Simulation summary

Within LDA on r2SCAN+rVV10 geometries, a zero-bias MIM junction of FE Hf0.5Zr0.5O2(001) (Pca2_1) with W(110) on both sides (8 cation planes thick, ordered alloy, bcc W strained to fit the film, abrupt single-domain model, polarization counted from cubic fluorite, with 1 O removed for each outermost cation at its top interface, polarized away from the top interface) (remark: not checked against measurements) is found to have an out-of-plane electric field in the film (negative if it opposes the polarization) of 3.3 MV/cm.
a zero-bias MIM junction of FE Hf0.5Zr0.5O2(111) (Pca2_1) with Ru(0001) on both sides (6-cation-plane ordered-alloy film, hcp Ru electrodes strained to the film's in-plane lattice, abrupt monodomain model, P referenced to cubic fluorite, top electrode's interfacial plane replaced by Nb, polarization directed away from the top interface) was studied in TASK on r2SCAN+rVV10 geometries (remark: not checked against measurements), where its out-of-plane electric field in the film (negative if it opposes the polarization) equals 7.9 MV/cm.
Within LDA on r2SCAN+rVV10 geometries, a shorted capacitor of polar (Pca21) Hf0.5Zr0.5O2 (001) between Ti-ended TiN(111) electrodes (8 cation planes thick, ordered alloy, rock-salt TiN strained to fit the film, abrupt single-domain model, polarization counted from cubic fluorite, with Nb in place of all the outermost cations and 1/2 O added for each outermost cation at its top interface, polarized toward the top interface) (remark: not checked against measurements) is found to have an out-of-plane electric field in the film (negative if it opposes the polarization) of 1.9 MV/cm.
Within RPBE on r2SCAN+rVV10 geometries, the short-circuited TaN(111)/Pca2_1-Hf0.5Zr0.5O2(001)/TaN(111) heterostructure with each electrode terminated by its Ta plane (8 cation planes thick, ordered alloy, rock-salt TaN strained to fit the film, abrupt single-domain model, polarization counted from cubic fluorite, with 1/2 O removed and 1/2 N added for each outermost cation at its top interface, polarized toward the top interface) (remark: not checked against measurements; an electrode reconstructed; a band edge is near the Fermi level in r2SCAN+rVV10, so carriers may spill into the film) is found to have an out-of-plane electric field in the film (negative if it opposes the polarization) of -3.7 MV/cm.